When Ta incorporated on the Ag sublattice in tetragonal AgTi2 (space group I4/mmm, no. 139) (substituted fraction x = 1/9) is calculated with SCAN+rVV10, the DOS within ~0.4 eV of E_F is 0.745 states/eV per atom. When the (110) surface plane of tetragonal AgCuLaY (space group P4mm, no. 99) (5.0 Å thick film) is calculated with HISS (remark: doubtful: it includes the strain energy of another functional's geometry), the surface formation energy is 0.93 J/m². When a neutral Ca self-interstitial in rhombohedral CaINSr (space group R3m, no. 160) (28-atom supercell, referenced to the pure elements) is calculated with HSE06 (remark: doubtful: it includes the strain energy of another functional's geometry), the formation energy is 4.65 eV. We ran r2SCAN+SOC on the (110) surface of LaYRuPd (space group F-43m) (4.9 Å film) and found that its DOS within ~0.2 eV of E_F is 0.568 states/eV per atom. We ran TM on a neutral Al vacancy (site 2 of 8) in monoclinic Al8N7P (space group Cm, no. 8) (32-atom supercell, referenced to the pure elements) (remark: doubtful: it includes the strain energy of another functional's geometry) and found that its formation energy is 4.11 eV. When Pb substituting for Pt in Pt2Si3 (space group P63/mmc) (1 in 12) is calculated with r2SCAN+SOC, the ΔE_sub is 4.27 eV. We ran r2SCAN+rVV10 on tetragonal CuNi4P3Y2 (space group P-4m2, no. 115) and found that its DOS within ~0.4 eV of E_F is 0.512 states/eV per atom. When N substituting for S (4-fold site) in BiSbOS2 (space group Cmme) (1 in 12) is calculated with r2SCAN+D3(BJ), the cell parameter a is 5.463 angstrom, the b-axis length is 5.443 angstrom, the lattice parameter c is 13.67 angstrom, the average distance from the impurity site to the 4 nearest atoms is 2.425 angstrom and the relative change in volume per atom is -1.672 %. We ran MS-B86bl on the (001) surface plane of tetragonal NiPt2 (space group I41/amd, no. 141) (22.8 Å thick film) (remark: doubtful) and found that its work function is 5.33 eV. When orthorhombic Ba3In2Sn3 (space group Cmcm, no. 63) is calculated with PBEsol, the DOS within ~0.4 eV of E_F is 0.436 states/eV per atom, the G_VRH is 19.90 GPa, the Young's modulus (Voigt–Reuss–Hill average) is 50.04 GPa and the Poisson's ratio (Voigt–Reuss–Hill average) is 0.257. We ran PBEsol on the (010) surface plane of monoclinic As2Ga3P (space group Cc, no. 9) (17.8 Å thick film) and found that its conduction band minimum below the vacuum level is 4.21 eV. We ran HSE06 on the (100) surface of RbNa2TaSe4 (space group I-42m) (11.3 Å film) and found that its surface formation energy is 0.19 J/m². We ran r2SCAN on triclinic Cu2HPS4 (space group P1, no. 1) and found that its volume per atom is 16.9 Å³/atom. When inverse Heusler CoFe2Ge is calculated with r2SCAN+rVV10, the DOS within ~0.2 eV of E_F is 0.646 states/eV per atom, the Fermi-surface average of v_F is 3.709 10⁵ m/s, the degree of spin polarisation around E_F is -36.42 % and the largest atomic spin magnetic moment is 2.845 μB. We ran LC-ωPBE on CuAsO4 (space group C2/c) and found that its calculated HOMO-LUMO energy gap ΔE_HL is 8.269 eV, its G_VRH is 25.36 GPa, its Young's modulus (Voigt–Reuss–Hill average) is 61.60 GPa and its Poisson's ratio (Voigt–Reuss–Hill average) is 0.214. When cubic Laves phase Fe2La is calculated with PBEsol+DMFT, the largest long-lived d-shell local moment in the paramagnetic state is 1.813 μB and the highest instantaneous on-site magnetic moment of the d electrons is 2.394 μB. When orthorhombic LaRh4Si4Sm (space group Cmmm, no. 65) is calculated with PBEsol, the volume per atom is 16.8 Å³/atom. When a (11-20) film of Ba2AuCu (about 9 Å thick, with Pt for the outermost Au) is calculated with vdW-DF-cx, the work function is 1.77 eV. We ran r2SCAN on a neutral Pb vacancy in rhombohedral CdPb2Se4Sn (space group R-3m, no. 166) (32-atom host supercell) and found that its calculated maximum gap around the Fermi energy is 0.403 eV and its calculated HOMO-LUMO energy gap ΔE_HL is 0.107 eV. When rhombohedral Co4Cu (space group R-3m, no. 166) is calculated with PBEsol (remark: without LO-TO splitting), the highest phonon wavenumber at q = 0 (without LO–TO splitting) is 294 cm-1. When the (001) surface plane of cubic PoY (space group Fm-3m, no. 225) (12.5 Å thick film) is calculated with r2SCAN, the surface formation energy is 0.07 J/m². When the (0001) surface plane of trigonal Au7In6Sb2 (space group P-3m1, no. 164) (18.7 Å thick film) is calculated with PET-OMAD-S (machine-learned potential), the surface formation energy is 0.41 J/m². We ran r2SCAN on a neutral Pt-on-La antisite (next to 3 Au and 10 Zn) in La2PtAuZn4 (space group Amm2) (32-atom cell) and found that its average outward relaxation of the first-neighbor shell around the defect is -0.191 angstrom and its largest host-atom relaxation distance is 0.569 angstrom. When a neutral interstitial H atom in cubic V3W (space group Fm-3m, no. 225) (32-atom host supercell) is calculated with PBEsol, the DOS within ~0.4 eV of E_F is 1.237 states/eV per atom. When Rb4Mg2IClBr6 (space group C2/m) is calculated with r2SCAN, the E_f is -1.97 eV per atom. We ran r2SCAN+SOC on the (100) surface of Ta8Sn (space group I4/mmm) (19.6 Å film) (remark: doubtful: it includes the strain energy of another functional's geometry) and found that its surface formation energy is 3.11 J/m². We ran SCAN+rVV10 on the (110) surface plane of cubic CrGaRuV (space group F-43m, no. 216) (8.4 Å thick film) (remark: doubtful) and found that its magnetic moment per atom is 0.59 μB/atom. When a (11-20) film of GaNTi2 (≈9-Å-thick layer with the outermost Ti substituted by Fe, indices in the ordered crystal's lattice basis) is calculated with PBEsol, the avg. NN distance r_NN is 2.099 angstrom, the separation of the outermost nuclei along the surface normal is 7.113 angstrom and the substituent–host NN distance in the slab is 1.899 angstrom. We ran r2SCAN on a neutral W vacancy (next to 6 Se) in trigonal SSe3TaW (space group P3m1, no. 156) (36-atom host supercell) and found that its DOS within ~0.4 eV of E_F is 0.549 states/eV per atom. When MgCuSb (space group P63mc) is calculated with PET-OMat-S (machine-learned potential), the C44 is 21.40 GPa, the Poisson's ratio (Voigt–Reuss–Hill average) is 0.343, the polycrystalline P-wave velocity is 4.011 km/s, the v_t (polycrystal) is 1.961 km/s and the Debye characteristic temperature from elastic data is 241.7 K. When Ge incorporated on the Sb sublattice in cubic copper(I) hexafluoroantimonate (space group Fm-3m, no. 225) (substituted fraction x = 1/4) is calculated with EV93, the DOS within ~0.4 eV of E_F is 0.289 states/eV per atom, the degree of spin polarisation around E_F is -68.16 %, the net spin magnetisation per cell is 1.005 μB and the largest atomic spin magnetic moment is 0.304 μB. We ran HSEsol on the (100) surface plane of tetragonal Mo4W5 (space group I4/mmm, no. 139) (14.1 Å thick film) and found that its DOS within ~0.2 eV of E_F is 0.632 states/eV per atom.